Simulation summary

Crystal, Symmetry, Functional, Result
LaSnSi, "Cmcm, no. 63", DFT (r2SCAN), optical reflectivity R at 450 nm 47 %; optical reflectivity R at 550 nm 51 %; optical reflectivity R at 633 nm 56 %; optical reflectivity R at 650 nm 57 %
Cs4Th2(P2S6)3, "P-1, no. 2", r2SCAN+rVV10, K/μ 1.81; longitudinal wave speed cL 3.09 km/s; vt 1.74 km/s; average acoustic velocity 1.94 km/s; Debye temperature 192 K; minimum lattice thermal conductivity 0.41 W m⁻¹ K⁻¹
MgHfPd6, "P4/mmm, no. 123", DFT (r2SCAN), density of states at the Fermi energy including spin-orbit interaction 0.64 per eV per atom
URuAsO, P4/nmm, DFT (r2SCAN), volume per atom 16.3 A^3/atom
La3NbO7, Pnma, DFT (r2SCAN), VB1–VB2 splitting 0.00 eV
GdMn4Al8, "I4/mmm, no. 139", DFT (r2SCAN), interband ε2 at 3 eV 16; interband ε2 at 5 eV 11
Rb3Y2ScS6, "C2/m, no. 12", r2SCAN+rVV10 shifted to the HSE06 gap, refractive index along c* at a wavelength of 589 nm 2.20; refractive index along the b axis at 589 nm 2.32; RI at 589 nm (along a) 2.32
RhIr4, "R-3m, no. 166", DFT (r2SCAN), enthalpy of formation -0.01 eV per atom